Simulation summary

compound  space group  functional  lowest ω_opt(Γ) (< 0 if imaginary) [cm-1]
CaCu2SiSe2Te2  C2  r2SCAN meta-GGA  38.92